Computed values

| Formula | Symmetry | System | Functional | Separation of the neighboring cobalt atoms pulled apart most under tensile loading to 0% strain [Å] | Separation of the neighboring cobalt atoms pulled apart most under tensile loading to 1% strain [Å] | Separation of the neighboring cobalt atoms pulled apart most under tensile loading to 2.5% strain [Å] | Separation of the neighboring cobalt atoms pulled apart most under tensile loading to 5% strain [Å] | Separation of the neighboring cobalt atoms pulled apart most under tensile loading to 6.2% strain [Å] | Separation of the neighboring cobalt atoms pulled apart most under tensile loading to 7.5% strain [Å] |
|---|---|---|---|---|---|---|---|---|---|
| Co | P6_3/mmc | pulled along [2-1-10] under a steady isostatic pressure of 8 GPa, otherwise free to deform, stress and strain zeroed after pressurization | PBEsol | 2.433 | 2.457 | 2.494 | 2.555 | 2.585 | 2.615 |